CsMg4PAs2 (space group P4/mmm) (3 GPa) was studied in DFT (PBEsol) (remark: doubtful), where its total (electronic + ionic) dielectric constant equals 12.4.
Within optPBE-vdW, Ge2SiC (space group Pmm2) (biaxial ε_∥ = +3%, (001) plane) is found to have an electronic density of states near the Fermi level (within about 0.2 eV) of 0.226 states/eV per atom and a Fermi-surface average of v_F of 8.275 10⁵ m/s.
Within r2SCAN meta-GGA, TiAl3-type Pd3In (space group I4/mmm) (+2.25% uniaxial strain along [110], other dimensions held) is found to have an electronic density of states near the Fermi level (within about 0.2 eV) of 0.365 states/eV per atom, a Fermi-surface average of v_F of 7.185 10⁵ m/s, a strain energy of 5.155 meV atom⁻¹ and a uniaxial stress (tension positive) of 4.420 GPa.
dehydroxylated pyrophyllite (Al2Si4O11) (space group P-1) (+2.25% biaxial strain in the (001) plane) was studied in rVV10, where its theoretical minimum direct energy gap equals 3.748 eV.